Calculated properties

1. InN₂Sc (space group R3̄m, rhombohedral), (101̄0) slab, slab thickness = 5.6 Å: LDA work function φ 4.7 eV
2. B2 AuY, V_{Y}⁰, Au-rich case, periodic cell with 32 atoms: SevenNet-l3i5 (machine-learned potential) defect formation enthalpy ΔH_f 0.0 eV
3. In5Al2P6As (space group Imm2), Sn substituting for In (site 3 of 5), 10% Sn: GGA-PBE cell length a 4.155 Å, unit-cell parameter b 4.157 Å, lattice parameter c 41.15 Å, doped-site bond distance d_avg, averaged over the 4 nearest neighbours 2.609 Å, lattice volume change on a per-atom basis 1.034 %
4. HfO₂ (space group P2₁2₁2, orthorhombic): GGA-PBEsol cell length a 5.096 Å, unit-cell parameter b 5.127 Å, lattice parameter c 4.875 Å